First-principles data

crystal	case	theory	remark	absolute IR intensity A per cell (E-field perpendicular to the surface) [km/mol]
alpha-cristobalite SiO2 (101) surface carrying 4.9 × 10¹⁴ single silanols/cm²	band of the rock of CH3 bonded to Si (the lower in wavenumber of 2 such; one mode per cell) at the reacting site after the step O-H* + SiMe2(NMe2)2 → O-SiMe2(NMe2)* + HNMe2, A_cell = 1.6 nm²	r2SCAN+rVV10	not checked against measurements; the product may have lower forms	1.2